DFT results

RaKP (Pnma, No. 62)
functional: r2SCAN+rVV10
calculated least direct gap with spin-orbit coupling: 0.73 eV

LaCsTe2 (R-3m, No. 166)
functional: r2SCAN+rVV10
calculated least direct gap with spin-orbit coupling: 2.10 eV